When amorphous Al60Hf40 oxide is calculated with r2SCAN with HSE06's shift (remark: a learned potential made the glass), the calculated Tauc-plot optical bandgap is 5.822 eV and the refractive index n at λ = 633 nm is 1.875.